First-principles data

We ran HSE06 on a Si dangling bond (backed by three C) with N in place of the Si near the interface of SiO2 on the polar faces of 4H-SiC (model 3) (0.7 Å into the 4H-SiC from interface 1, the Si face, (0001), of 4H-SiC against SiO2) (remark: one site in one model; shallow levels aren't counted) and found that its thermodynamically stable charge state with EF at the 4H-SiC valence band maximum is 1 e and its q at EF = E_CBM (4H-SiC) is 0.00 e.